Calculated properties

compound & space group & functional & remark & E$_{mix}$ (ref. MgAgBi and MgAgSb, both P4/nmm) [meV atom⁻¹] \\
\hline
Mg2Ag2BiSb & Imma & WC & doubtful: it includes the strain energy of another functional's geometry & 5.011 \\
Mg4Ag4Bi3Sb & I4mm & OFR2 & doubtful: it includes the strain energy of another functional's geometry & 4.098 \\